Computed values

Formula & Symmetry & Case & Functional & Remark & Result \\
\hline
Ge2OF4 & Cc & neutral missing F atom (v_F) (site 4 of 4), 28-atom host supercell & r2SCAN+rVV10 & doubtful & net spin magnetic moment per cell 0.500 μ_B \\
Rb2SrSnTe4 & I-42m & (001) facet, slab thickness = 8.0 Å & DFT-HSE06 & - & E_vac − E_VBM 5.87 eV \\
Pd8In & I4/mmm & (110) facet, slab thickness = 5.9 Å & DFT-r2SCAN & - & specific surface energy 1.70 J/m2 \\
K2HfZrO6 & Cm & - & DFT-r2SCAN & doubtful: two programs disagree under PBEsol & calculated E_gap 4.00 eV \\
Y2CoPdC & C2/m & - & PET-OMat-S (machine-learned potential) & - & volume per atom 17.8 A^3/atom \\
Ta3Nb3Pt2 & R32 & - & PBEsol+DMFT & - & maximum dynamically screened moment of a d shell in the paramagnetic state 0.150 μ_B; maximum instantaneous local moment of a d shell 1.732 μ_B; effective mass enhancement 1.068 \\
Au4Cu & C2/m & neutral Au antisite on the Cu site (Au_Cu), 30-atom supercell, Au-rich conditions & DFT-PBEsol & - & formation energy 0.07 eV \\
W2Ni3IrCo2 & Pm & - & DFT-PBEsol & - & avg. distance from Ir to its 12 NNs 2.578 Å; avg. distance from Ni to its 12 NNs 2.564 Å \\